* Sn$_{3}$GeO$_{8}$ [C2/m]: HSE06@PBE calculated band gap E$_{g}$ 2.31 eV